Calculated properties

elpasolite Cs2NaYCl6 by DFT-HSE06 -> calculated minimum direct band gap 6.596 eV
HgMoO4 (space group C2/c, no. 15) by DD-RSH-CAM -> calculated minimum direct band gap 4.792 eV
Li7TaO6 (space group R3, no. 146), -2.4% uniaxial strain along [0001] by QSGW -> calculated minimum direct band gap 8.405 eV
BeHg3TeS3 (space group R3m, no. 160), -2.4% uniaxial strain along [1-100] by LDA (VWN) -> calculated minimum direct band gap 0.294 eV